Calculated properties

We ran PBE on S5Se2Zn7 in R3m and found that its mh* (harmonic average over directions) is 0.387 m₀.
We ran PBEsol on RhPt in R-3m (+2.4% shear strain between [1-100] and [11-20]) and found that its average nearest-neighbor distance ⟨dNN⟩ is 2.698 Å, its minimum first-shell distance around Rh is 2.698 Å and its first-shell Rh bond distance (max.) is 2.754 Å.
We ran LDA on LiIn in Fd-3m (on the lattice of LiCd) and found that its calculated band gap Eg is 0.00 eV.
When Cd3HgSe2Te2 in Pmm2 is calculated with LDA, the lowest q = 0 optical phonon frequency ν_opt (minus sign if imaginary) is 23.27 cm⁻¹.
When Sr2ZrTiO6 (strontium zirconium titanium oxide) in I4/m is calculated with PBEsol, the formation energy is -3.31 eV/atom.
We ran PBEsol on HfWN2 (hafnium tungsten nitride) in P-6m2 and found that its D(E) averaged from about 0.2 eV below to about 0.2 eV above EF is 0.294 states/eV per atom.
When Be4S3Se in P-43m is calculated with PBEsol, the static dielectric constant ε0 is 7.4.
When GaAl3O6 in R32 is calculated with LDA (remark: doubtful: it includes the strain energy of another functional's geometry), the formation energy is -3.05 eV/atom.